First-principles data

formula  space group  system  method  result
Pt$_{3}$Mg$_{5}$  P$\bar{1}$, No. 2  -  PBEsol  density of states within about 0.4 eV of the Fermi level 0.350 states/eV per atom
ordered In$_{1.5}$Ga$_{1.5}$Se$_{4}$  R$\bar{3}$m, No. 166  -  MS-B86bl  density of states within about 0.4 eV of the Fermi level 0.267 states/eV per atom
Sn$_{3}$CoIr$_{2}$Sc$_{3}$  P$\bar{6}$2m, No. 189  Zr$_{Sc}$ defect, 1 of 9 replaced  HSE06  density of states within about 0.4 eV of the Fermi level 0.230 states/eV per atom; spin polarisation near the Fermi level -13.82 %; net spin moment of the cell 1.734 μB; largest spin moment on one atom 1.058 μB
AuIr$_{2}$Ti$_{2}$  P4/mbm, No. 127  neutral Au$_{Ir}$ defect, 30-site supercell  HSE06  density of states within about 0.4 eV of the Fermi level 0.409 states/eV per atom